First-principles data

Q: What does r2SCAN meta-GGA give for an O atom (bonded to 2 In and 1 Ga; 1.75 Å from the defect) at interstitial H (charge -1; as a hydroxyl; nearest metals Zn at 2.3 Å, Ga at 2.3 Å, In at 2.6 Å, In at 2.8 Å and In at 2.8 Å) in amorphous InGaZnO4 of low density (4.75 g/cm³) (remark: not checked against measurements; a learned potential made the glass; it may ionize in a larger cell; metals trap two of the electrons, and in HSE06 such forms are almost never as stable as charge +1; includes a lasting rearrangement of the glass; without the cell's charged background, about 0.2 eV higher per unit of positive charge; with the core hole its sign may differ)?
A: The O 1s XPS binding energy shift (initial-state approximation) referenced to the mean of all O sites in the defect-free film is -0.23 eV and the O 1s binding energy shift without final-state effects, relative to the same atom in the absence of the defect is -0.04 eV.

Task: estimate the ωB97M-V//ωB97X-D3(BJ) result for ion-pair production in the gas phase (e + BaH2 → BaH⁺ + H⁻ + e) (remark: not checked against measurements).
Answer: thermodynamic threshold (T = 0 K) 6.45 eV

Task: estimate the r2SCAN+rVV10 result for NH3 on defective single-layer MoS2 (unsupported), with 1 in 16 S sites of the top S layer vacant (molecular adsorption, coverage 0.72 nm⁻²).
Answer: minimum N-Mo distance between adsorbate N and surface Mo 2.38 Å, length of the shortest N-H···S H-bond, measured from the adsorbate H atom to the acceptor 2.45 Å and largest Δd(N-H) on adsorption 0.007 Å

Q: What does r2SCAN+rVV10 give for the initially clean α-Al2O3(0001) surface after adsorption of 7.3 HBr molecules per nm² (1.37 nm² surface cell) (remark: a rebuilt layer, which a real surface needn't reach; from a provisional projection)?
A: The pre-modification mean ICOHP of the back bonds to O that survive, at surface Al that becomes bonded to 1 added Br is -6.94 eV and the avg. ICOHP (Al–O back bonds, intact), after modification, surface Al bound to 1 added Br is -5.75 eV.

Task: estimate the harmonic transition-state theory on r2SCAN+rVV10//rev-vdW-DF2 result for the reaction TiHBr3* → TiBr3* + H* on Al-terminated γ-TiAl(110) (remark: the same calculation in rev-vdW-DF2 missed its lab check on barriers; the energy of spin polarization is rev-vdW-DF2's; the slab's lower magnetic state isn't used).
Answer: log10 k_fwd (s⁻¹) at 200 °C 7.9, log10 k_fwd (s⁻¹) at 300 °C 8.8, log10 k_fwd (s⁻¹) at 400 °C 9.4 and log10 kb (s⁻¹ per site, unit coverages) at 300 °C 7.9

Q: What does r2SCAN+rVV10 give for polar o-Hf0.5Zr0.5O2 with 12.5% of the cations replaced by Fe and 3.12% of the O sites left vacant as compensation (stress-free, single Hf14Zr14Fe4O62 special quasirandom structure, collective polarization reversal through the Pbcm intermediate with oxygen crossing the cation planes) (remark: includes an atom's hop to another site; an electronic state is unsure)?
A: The mean anion travel with respect to the cation sublattice is 0.771 Å and the effective charge per anion over the polarization reversal path is -2.02 e.

Task: estimate the ωB97X-D3(BJ) result for gaseous SOBr2⁻ (doublet, anion of: thionyl bromide).
Answer: Hirshfeld charge of the sulfur atom 0.26 e, Hirshfeld charge of the oxygen atom -0.27 e, Hirshfeld charge on each Br atom -0.49 e, Hirshfeld ρs(S) 0.59, Hirshfeld ρs(O) 0.36 and spin population (Hirshfeld) of each bromine atom 0.02

Task: estimate the r2SCAN meta-GGA result for an O atom (bonded to 4 In; to 3 In without the defect; 2.77 Å from the defect) at an O vacancy (charge +2; the missing O was bonded to 4 In; nearest metals In at 2.2 Å, In at 2.3 Å, In at 2.3 Å, In at 2.7 Å and In at 3.6 Å) in amorphous In2O3 (remark: not checked against measurements; a learned potential made the glass; includes a lasting rearrangement of the glass; without the cell's charged background, about 0.2 eV higher per unit of positive charge; with the core hole its sign may differ).
Answer: O 1s XPS binding energy shift (initial-state approximation) referenced to the mean of all O sites in the defect-free film 0.48 eV and O 1s binding energy shift without final-state effects, relative to the same atom in the absence of the defect 0.51 eV

Task: estimate the a mean-field microkinetic model on r2SCAN+rVV10//rev-vdW-DF2 (worse than guessing on published processes) result for the RhCl3/Al(N(CH3)2)3/H2 thermal ALD process for RhAl on Al/Rh-terminated RhAl(110) (doses: 10 Pa for 2 s then 100 Pa for 10 s then 100 Pa for 10 s, with 5 s purges) (remark: this model missed its lab check; growth from the precursor alone may be false; saturation is unsure, as dense layers rebuild the surface; self-limited growth, with solid C favoured).
Answer: net areal density of Al atoms added per cycle at 200 °C 1.8 atoms/nm² and net areal density of Rh atoms added per cycle at 200 °C 1.8 atoms/nm²

Task: estimate the DFT (PBEsol) result for wz-AlN:B,Y with 16.7% B and 16.7% Y as percentages of all cation sites (unstressed single-domain crystal, disorder represented by a single Al32B8Y8N48 quasirandom cell) (remark: the same calculation in r2SCAN+rVV10 missed its lab check).
Answer: piezoelectric coefficient d33 11.6 pm/V, piezoelectric coefficient d31 -5.2 pm/V, piezoelectric coefficient d15 -4.2 pm/V and d33,f (clamped film, along c) 7.38 pm/V

Q: What does rev-vdW-DF2//r2SCAN+rVV10 give for the reaction Li(CO)* + F* → Li vacancy + LiF(CO)(g) at a top Li atom (originally bonded to 5 F) on LiF (100) (1.18 nm² surface cell) (remark: not checked against measurements)?
A: The energy required for desorption of the etch product is 3.54 eV.

Q: What does LAK on r2SCAN geometries give for a Ga atom (neighbours O at 1.81, 1.82 and 1.83 Å; nearest metal Ga at 2.75 Å; 1.76 Å from the defect) at an O vacancy (charge +1; the missing O was bonded to 2 Ga and 1 Zn; nearest metals Ga at 1.8 Å, Ga at 1.8 Å, Zn at 2.7 Å, Ga at 3.5 Å and Zn at 3.5 Å) in amorphous phase of In-Ga-Zn-O with 2:3:1 cation stoichiometry (remark: not checked against measurements; a learned potential made the glass; the isotropic part lacks core polarization; this form is never the stable one in HSE06)?
A: The A_iso(⁶⁹Ga) is 612 MHz, the principal value of A(⁶⁹Ga) with the smallest magnitude is 555 MHz, the intermediate-magnitude principal value of the ⁶⁹Ga hyperfine tensor is 559 MHz and the largest-magnitude principal value of the ⁶⁹Ga hyperfine tensor is 723 MHz.

Q: What does r2SCAN+rVV10 give for TaF5 adsorbed on the bare (111) facet of Rh (molecular adsorption, coverage 1.01 nm⁻²)?
A: The surface preparation energy (distortion to the adsorption geometry) is 0.05 eV, the distortion energy of the adsorbate, E_dist,ads is 1.53 eV, the ΔE_int of the deformed adsorbate and slab is -2.75 eV, the non-local van der Waals contribution to the adsorption energy is -0.49 eV, the zero-point vibrational energy difference upon adsorption is -0.01 eV and the highest harmonic vibrational frequency of the adsorbate is 671 1/cm.

Task: estimate the r2SCAN+rVV10 result for Bi atom adsorbed on the surface of a freestanding 1T-ZrSe2 monolayer (remark: not checked against measurements).
Answer: E_form of the neutral state, Bi-rich limit (μ_Bi = bulk Bi) 1.83 eV

Q: What does ωB97M-V//ωB97X-D3(BJ) give for gaseous CoH (name: cobalt monohydride) (remark: a ground state's spin is unsure)?
A: The Co 4s AO contribution to the excess-electron MO (optimized anion) is 43 %, the H 1s AO contribution to the excess-electron MO (optimized anion) is 24 %, the proportion of the added electron's orbital lying outside the occupied shells of the free atoms at the optimized anion geometry is 30 % and the root-mean-square radius of the excess electron's orbital at the optimized anion geometry is 2.4 Å.

Task: estimate the r2SCAN meta-GGA result for an ordered alloy formed by replacing 1 out of every 16 Si atoms with Ge in Si (space group Fd-3m) (charge-neutral Si15Ge cell with F-43m symmetry, under [111] uniaxial tensile stress, remaining stresses zero).
Answer: strain perpendicular to both the pulling direction and [1-10] at 15% axial extension -1.4 %, strain perpendicular to both the pulling direction and [1-10] at 17.5% axial extension -1.6 %, strain perpendicular to both the pulling direction and [1-10] at 20% axial extension -1.7 % and strain perpendicular to both the pulling direction and [1-10] at 22.5% axial extension -1.7 %

Q: What does transition-state theory on HSE06-D3(BJ)//r2SCAN+rVV10 give for the reaction AsCl3(g) → AsCl2* + Cl* (dissociative adsorption) at two bonded surface atoms (bare Ge and bare Ge) on otherwise H-covered Ge(110) (1.36 nm² cell) (remark: r2SCAN+rVV10 missed its lab check on barriers)?
A: The log10(rate/s⁻¹) per free site from the gas at 1 Torr, 500 °C is 4.3, the log10 of the rate constant in s⁻¹ from the adsorbed state at 300 °C is 11.0, the log10 of the rate constant in s⁻¹ from the adsorbed state at 400 °C is 11.2 and the log10 of the rate constant in s⁻¹ from the adsorbed state at 500 °C is 11.4.

Task: estimate the PBE0-D3(BJ)//ωB97X-D3(BJ) result for the gas-phase dissociative ionization e⁻ + NCl2 → NCl + Cl⁺ + 2 e⁻ (remark: not checked against measurements).
Answer: thermodynamic threshold (T = 0 K) 14.96 eV

Q: What does r2SCAN+rVV10 give for one Kr atom in amorphous carbon hydrogenated to 36 at.% H (model composition C96H54) (min.-energy site, 1 cell, d(center–nearest atom) = 2.34 Å in pristine glass, min. contact d(Kr···H) = 2.44 Å) (remark: not checked against measurements; the glass is a bond-switching model)?
A: The E_sol (vs. free gas, < 0 if bound) is 0.54 eV and the E_sol(with ZPE) − E_sol(without ZPE) is 0.02 eV.

Task: estimate the RPBE//PBE0-D3(BJ) result for the gas-phase reaction Pt(CH3)2(cod) → Pt(CH3)(cod) + CH3 (cod: 1,5-cyclooctadiene) (remark: not checked against measurements).
Answer: reaction enthalpy ΔrH at T = 298 K 252.5 kJ mol⁻¹

Q: What does ωB97M-V/C-PCM//B3LYP-D4 give for Ge–O bond cleavage in Ge(OH)F2-OGe(OH)3 (a cluster model of GeO2) by OH⁻ in aqueous solution (extra explicit waters: 3, etchant: 1 M, mechanism: associative) (remark: this method missed its lab check)?
A: The relative Gibbs energy of the pre-reactive complex (25 °C, separated reactants as zero) is -51.1 kJ mol⁻¹, the ΔG for forming the first intermediate, an adduct, from the separate reactants at 25 °C is -22.6 kJ mol⁻¹, the relative Gibbs energy of the adduct INT2 (25 °C, separated reactants as zero) is -40.4 kJ mol⁻¹, the free energy of adduct intermediate IM3 with respect to the isolated reactants at 25 °C is -122.8 kJ mol⁻¹, the Gibbs free energy of TS4 (Ge–O bond formation) relative to the separated reactants at 25 °C is -86.6 kJ mol⁻¹ and the ΔG_IM4 relative to the sum of the isolated reactants (adduct, T = 25 °C) is -92.8 kJ mol⁻¹.

Task: estimate the r2SCAN with semicore states result for an O atom (bonded to 1 In and 3 Zn at 1.93 to 2.08 Å) in amorphous phase of In-Ga-Zn-O with 5:1:6 cation stoichiometry (defect-free, melt-quenched sample 2) (remark: such values missed their lab check; a learned potential made the glass).
Answer: ¹⁷O quadrupolar coupling constant C_Q 2.58 MHz

Q: What does ωB97M-V/SMD//B3LYP-D4 with no outer waters give for the ligand exchange reaction [Al(H2O)6]³⁺ + H3SiO4⁻ → [Al(H3SiO4)(H2O)5]²⁺ + H2O in water (ligand, in any protonation state: silicate) (remark: this method missed its lab check; the method's mean absolute error on like measurements is 8.1 log units)?
A: The lg K for complex formation at 25 °C is 19.7 and the standard free energy of reaction (ΔG°_r, 25 °C) is -112.3 kJ mol⁻¹.

Q: What does transition-state theory on rev-vdW-DF2//r2SCAN+rVV10 give for the reaction N-H* + HfCp(NMe2)3 → N-Hf(C5H5)(NMe2)2* + HNMe2 (HfCp(NMe2)3 = (cyclopentadienyl)tris(dimethylamido)hafnium) at a full inhibitor layer of acetylacetone (enol) (bound by Hacac + NH2* → C5H7O2* + NH3; 3.4 per nm²), less one molecule per cell, on amorphous Si3N4 with 4.3 NH2 and 4.3 NH per nm² (1.16 nm² cell, gas at 10 Pa) (remark: not checked against measurements; from a constrained structure, not a true saddle; its edge-sharing tetrahedra may be unusually reactive; one patch of a glass that a learned potential made; the slab has a lower form; with estimated vibrations)?
A: The log10 of the site-normalized net reaction rate in s⁻¹ at 150 °C, with competing channels neglected is -23.0, the log10 of the site-normalized net reaction rate in s⁻¹ at 250 °C, with competing channels neglected is -19.4 and the log10 of the site-normalized net reaction rate in s⁻¹ at 350 °C, with competing channels neglected is -17.0.

Q: What does transition-state theory on r2SCAN+rVV10 give for the reaction O-H* + Hf(NO3)4 → O-Hf(NO3)3* + HNO3 on TiN(111), with a full layer of O in the places of the next N, and H on one O in three (0.93 nm² cell, gas at 10 Pa) (remark: this method missed its lab check on sticking probabilities; a lower path may exist; includes a rearrangement of the surface)?
A: The log10 of the site-normalized net reaction rate in s⁻¹ at 150 °C, with competing channels neglected is -1.8, the log10 of the site-normalized net reaction rate in s⁻¹ at 250 °C, with competing channels neglected is 1.1, the log10 of the site-normalized net reaction rate in s⁻¹ at 350 °C, with competing channels neglected is 2.1 and the log10 of the site-normalized net reaction rate in s⁻¹ at 450 °C, with competing channels neglected is 1.5.

Q: What does r2SCAN+rVV10 give for the reaction HfCp(OMe)3 → Hf(C5H5)(OMe)2* + OMe* (HfCp(OMe)3 = (cyclopentadienyl)trimethoxohafnium) at a full inhibitor layer of acetic acid (bound by AcOH → C2H3O2* + ½ H2; 7.6 per nm²) on bare Ru(0001) (1.57 nm² cell) (remark: not checked against measurements; from a constrained structure, not a true saddle; the inhibitors move aside, over an unknown barrier)?
A: The TS energy relative to separated reactants is 3.55 eV, the activation energy from the adsorbed state is 4.10 eV and the ΔETS, inhibited minus uninhibited surface, each at its best site is 5.99 eV.

Q: What does ωB97M-V//PBE0-D3(BJ) give for the gas-phase reaction Al(CH3CH(CH2)CH3)F2 → AlF2 + CH3CH(CH2)CH3 (remark: not checked against measurements)?
A: The reaction enthalpy ΔrH at T = 298 K is 349.7 kJ mol⁻¹.

Task: estimate the DFT (PBEsol) result for the band of the skeletal bend at Si bonded to C and three O (the higher in wavenumber of 2 such; one mode per cell) at the reacting site after the step O-H* + SiPh(OMe)3 → O-SiPh(OMe)2* + MeOH on amorphous SiO2 with 4.1 OH per nm² (1.5 nm² cell) (remark: not checked against measurements; one small patch, and a learned potential made the glass; the product may have lower forms; less sure, as it couples to atoms that were held; rough, from few k-points).
Answer: total in-plane IR intensity per cell (both components added) 320 km/mol

Q: What does CCSD(T)//ωB97X-D3(BJ) give for ion-pair production in the gas phase (e + SO2Cl → SO2⁺ + Cl⁻ + e) (remark: not checked against measurements)?
A: The thermodynamic threshold (T = 0 K) is 9.11 eV.

Task: estimate the r2SCAN+rVV10 result for the reaction Si-C + CH3OH → Si-OCH3 + H-C of one molecule with one Si-C bond in a-SiCN:H (39 at.% H, Si36N22C28H54) (at one 1.89 Å bond picked for a low product, with the attacked Si bonded to 1 H, 1 N and 2 C, and the leaving C to 1 H and 3 Si at angles of 90°, 110° and 146° to the bond, in the product) (remark: the glass is a bond-switching model).
Answer: distance between the attacked Si and the leaving C 3.78 Å, distance of the molecule's oxygen atom from the attacked silicon atom 1.66 Å, d(O_molecule–H_transferred) 3.69 Å and distance of the transferred hydrogen atom from the leaving carbon atom 1.10 Å

Task: estimate the PBE0-D3(BJ) result for the gas-phase reaction BH2(SiH3) → BH(SiH3) + H (remark: not checked against measurements).
Answer: bond dissociation enthalpy at 298 K 406.7 kJ mol⁻¹ and molar reaction entropy Δ_rS_m at 298 K and 1 bar 113 J/(mol K)

Q: What does LC-ωPBE-D3(BJ)/SMD//B3LYP-D4 give for the aqueous-phase reaction GeH(SiH3)2-GeH3 + HF2⁻ (Ge–Ge cleavage, SiGe cluster model) (adduct-free direct pathway, 1 M etchant, 3 added explicit waters) (remark: this method missed its lab check; no saddle was found, so a constrained structure stands in for it; a structure keeps a stray imaginary mode)?
A: The relative Gibbs energy of TS2 (Ge-O formation and H transfer, 25 °C, separated reactants = 0) is 172.3 kJ mol⁻¹.